Compound & Symmetry & System & Theory & Refractive index at 266 nm (for photon energies below the direct gap) & Double refraction at 266 nm (if that is longer than the direct-gap wavelength) \\
\hline
Li₃La₇B₈O₂₄ & #1 & gap: HSE06, wavelength: 266, thickness: 500 & r²SCAN with independent particles and HSE06's gap, at 266 nm & 1.92 & 0.082 \\